[DFT-r2SCAN] Y₂CuSn in P4/mmm, No. 123: crystal density = 6.216 g cm⁻³, mean nearest-neighbor separation = 3.159 Å, length of lattice vector a = 4.953 Å, unit-cell edge length c = 3.921 Å, mean Cu-site bond distance (CN = 14) = 3.366 Å
[PET-OMAD-S (machine-learned potential)] RbNa₂Sc₃S₆ in Cm, No. 8: VRH shear modulus G = 26.25 GPa, Young's modulus E in the Hill approximation = 67.13 GPa, Poisson's ratio (Voigt–Reuss–Hill average) = 0.279, polycrystalline P-wave velocity = 5.384 km s⁻¹, transverse wave speed c_T in a polycrystalline solid = 2.981 km s⁻¹, Debye temperature from elastic wave velocities = 355.6 K
[DFT (LDA)] Al3GaPAsSb2 in Amm2: Ga₄PAsSb₂–Al₄PAsSb₂ mixing energy (Amm2 endmembers as reference) = 7.754 meV per atom
[r2SCAN+SOC] MgPd2 in Fd-3m (remark: doubtful): DOS within ~0.2 eV of E_F = 0.539 states/eV per atom
[TM] TiTaPd2Si2 in Amm2 (remark: doubtful: it relaxed to a cell whose proportions differ from the given one's by over 8%): volume per atom = 14.9 Å^3/atom
[DFT (LDA)] SrMg4Sc in F-43m, +0.8% uniaxial strain along [110]: DOS within ~0.2 eV of E_F = 0.926 states/eV per atom
[DFT-r2SCAN] HfRhPdCu in Pmmm, No. 47: volume per atom = 14.9 Å^3/atom
[DFT-HSE06] VZn₅ in Cmmm, No. 65 (remark: without LO-TO splitting): ω_max(Γ) = 263 cm^-1
[r2SCAN+rVV10] Nb₂Ru in I4/mcm, No. 140: volume per atom = 17.1 Å^3/atom
[DFT-PBEsol] Ta2V2WMn in P4mm: bulk modulus = 236 GPa
[PET-OMAD-S (machine-learned potential)] ordered Cd₀.₂Hg₀.₄Zn₀.₄Se in Imm2, No. 44: min. optical phonon freq. at Γ (imag. as negative) = 16.10 cm^-1, average lattice thermal conductivity at 300 K = 0.845 W/(m·K), mean phonon thermal conductivity κ_ph at 300 K, excluding phonon-isotope scattering = 0.858 W/(m·K)
[DFT (LDA)] KScIn₂I₅Cl in P1, No. 1 (remark: doubtful): conduction-band effective mass = 1.78 m_0
[DFT-PBEsol] Tl2TeS4 in I4/m: formation energy from the elements = -0.07 eV/atom
[DFT-r2SCAN] CaIn₂Te₄ in Cccm, No. 66 (remark: without LO-TO splitting): ω_max(Γ) = 198 cm^-1
[DFT-HSE06] CuSnSb in Pmn2₁, No. 31 (remark: doubtful: it includes the strain energy of another functional's geometry): formation energy from the elements = 0.08 eV/atom
[r2SCAN+D3(BJ)] ordered InSbSe₀.₅S₀.₅Te₂ in P2/m, No. 10: formation energy from the elements = -0.33 eV/atom
[PBEsol+D3] CdAlSbTe in R3m, No. 160 (remark: doubtful: it includes the strain energy of another functional's geometry): formation energy from the elements = -0.22 eV/atom
[r2SCAN+D3(BJ)] HfSn₂S₃Se₃ in P3m1, No. 156: formation energy from the elements = -0.91 eV/atom
[DFT (LDA)] PbSe2 in Pa-3, -1.2% biaxial strain in the (111) plane: strain-induced change in total energy = 0.611 meV per atom, average in-plane stress (tensile positive) = -0.272 GPa
[LDA (VWN)] Ti₃TaIn₂ in P4/mmm, No. 123, external pressure of 10 GPa: calculated bandgap energy = 0.00 eV
[DFT-HSE06] ordered Al₀.₂₅In₀.₇₅Sb₀.₂₅As₀.₇₅ in Pm, No. 6: volume per atom = 28.5 Å^3/atom
[DFT-r2SCAN] AcGaF₆ in R3̄m, No. 166, external pressure of 4 GPa (remark: without LO-TO splitting): ω_max(Γ) = 608 cm^-1
[PET-OMat-S (machine-learned potential)] TaPd₂Al in P4/mmm, No. 123, (001) biaxial strain, ε = +2% (remark: without LO-TO splitting): ω_max(Γ) = 279 cm^-1
[rVV10] Li₂HfCl₆ in P3̄1m, No. 162, at the lattice parameters of Li₂HfBr₆: min. optical phonon freq. at Γ (imag. as negative) = 66.06 cm^-1
[DFT-PBEsol] MnS in Cmc2₁, No. 36, at the lattice parameters of MnSe: calculated bandgap energy = 1.69 eV
[Tersoff (force field)] Ge3Si in Pmma, +1.5% biaxial strain in the (010) plane: strain-induced change in total energy = 5.468 meV per atom, average in-plane stress (tensile positive) = 2.598 GPa
[PBEsol+U] KNiF₂Cl₂ in P4/mmm, No. 123: DOS within ~0.2 eV of E_F = 0.186 states/eV per atom
[PET-OMat-S (machine-learned potential)] Ag₂RbPS₄ in I4̄2m, No. 121: formation energy from the elements = -0.48 eV/atom
[DFT-PBEsol] ordered Si₀.₃Ge₀.₇ in R3m, No. 160, (0001) biaxial strain, ε = +2%: min. optical phonon freq. at Γ (imag. as negative) = 47.73 cm^-1
[rVV10] ThSe₂Cl₂ in C2/m, No. 12, (001) biaxial strain, ε = -3% (remark: without LO-TO splitting): ω_max(Γ) = 269 cm^-1
[MACE-MPA-0 (machine-learned potential)] VMoF₆ in R3̄, No. 148, uniaxially strained by +0.75% along [112̄0] (remark: without LO-TO splitting): ω_max(Γ) = 540 cm^-1
[DFT-PBEsol] VO₃ in P6₃22, No. 182: net magnetic moment μ = 0.25 μB per atom